a (010)-oriented ordered Ga0.5Al0.5N surface in Pmc21 (film 16.3 angstroms in thickness) was studied in DFT-PBEsol, where its EA equals 3.55 eV.
Within PET-OMat-S+D3(BJ) (machine-learned potential), a sheet of Zn6P3ICl2 (remark: doubtful: the cell and its end members may not have kept one structure) is found to have an enthalpy of mixing from the two-dimensional end members Zn2PI and Zn2PCl of the same structure type of -7.478 meV per atom.
Within DFT-PBEsol, the (100) surface of WMo in C2/m (13.3 Å film) is found to have a vacuum work function of 4.73 eV.
Within DFT-PBEsol, ZnO (zinc(II) oxide) is found to have an E_form of -1.49 eV/atom. In the lab, it shows a formation enthalpy of -348.3 kJ/mol (zincite, 298 K).
Within vdW-DF2, an ultrathin sheet of r-boron nitride (2L) (remark: doubtful) is found to have an ionization energy of 5.98 eV.
Within DFT-PBEsol, a (11-20)-oriented ordered ZnS0.5Te0.5 surface in R3m (film 4.0 angstroms in thickness) is found to have a computed min. direct gap of 2.650 eV.
Within r²SCAN+rVV10, an ultrathin sheet of Sn2AsBr in Pmn21 (2L) is found to have an EA of 4.71 eV.
Within DFT-PBE, neutral interstitial Li in Ti5SiN8 in I-4 (28-atom supercell, referenced to the pure elements) is found to have an energy of formation of 0.09 eV.